Simulation summary

DFT (PBE) predicts that Ga2YLaO6 (#123) (remark: doubtful) has a hole mass (harmonic mean over directions) of 0.945 m_e.
DFT (r2SCAN) gives AlGaN2 (#156) (+3% biaxial strain in the (0001) plane, other dimensions held) a hole mass (harmonic mean over directions) of 0.616 m_e.